Calculated properties

WSSe (space group P-3m1), sheet, 1 layer by GGA-PBE (remark: doubtful) => valence band maximum below the vacuum level 5.77 eV
AlAs, (10-10) film, about 14 Å thick, with Sb for the outermost As by HSE => valence band maximum below the vacuum level 4.85 eV